| formula | case | functional | remark | ⁷¹Ga quadrupolar coupling constant C_Q [MHz] | ηQ |
|---|---|---|---|---|---|
| amorphous Ga-Zn mixed oxide with a molar Ga-to-Zn ratio of 5:1 | Ga atom (neighbours O at 1.87, 1.93, 1.96 and 2.05 Å; H at 1.63 Å; nearest metal Ga at 2.88 Å; 1.63 Å from the defect) at an O vacancy with one H 2.1 Å away (charge -1; as H on metal; the missing O was bonded to 3 Ga; the metals nearest to the vacant site are Ga at 1.5 Å, Ga at 1.7 Å, Ga at 2.5 Å, Ga at 3.5 Å and Zn at 3.5 Å) | LAK on r²SCAN geometries | such values missed their lab check; a learned potential made the glass; metals trap two of the electrons | 11.6 | 0.83 |